Computed values

At the DFT-r2SCAN level, the (20-1) surface of V3S4 (C2/m) (ending in S over VS) shows a moment within spheres of topmost atoms (V) of 1.55 μB. At the r2SCAN with HSE06 band edges level, a native germanium interstitial (Ge_i) in K2NiF4-type Ca2GeO4 (I4/mmm, No. 139) (optimal growth conditions for forming the defect) shows a formation energy with Fermi level in mid gap of 5.04 eV. At the DFT-HSE06 level, Te on Ag's site in Ag2TeS3 (Cc) (site 4a at 0.0 0.28 0.46) shows a transition level above valence band (+3/+1) of 0.18 eV, a transition level below conduction band (+3/+1) of 2.09 eV, a transition level above valence band (+1/-1) of 1.11 eV and a transition level below conduction band (+1/-1) of 1.17 eV. At the r2SCAN+U level, the (11-20) surface of Ce(HCO2)3 (R3m) (ending in O over H, C and O) shows a surface energy of 0.26 J/m². In experiments on BaTiO3 (P4mm), the electron affinity is 3.82 eV. According to DFT-r2SCAN, the (10-11) surface of BaTiO3 (P63/mmc) (ending in O (out of BaO3) over Ba, from the bulk band edges) has an electron affinity of 2.77 eV. At the DD-RSH-CAM level, Se vacancy in Cu2Al2SeS3 (C2) shows a transition level above valence band (+2/0) of 1.07 eV, a transition level below conduction band (+2/0) of 2.54 eV, a transition level above valence band (0/-1) of 2.44 eV, a transition level below conduction band (0/-1) of 1.16 eV, a transition level above valence band (-1/-2) of 3.11 eV and a transition level below conduction band (-1/-2) of 0.50 eV. At the r2SCAN+U level, Cs2KVF6(10-11) (R-3m, No. 166) (outermost layer half a layer of K, subsurface Cs) shows an outer atoms move out from slab middle (K) of -0.11 Å. According to r2SCAN+rVV10, TaS3(20-1) (C2/m, No. 12) (outermost layer S, subsurface S and Ta) has a work function of 4.53 eV.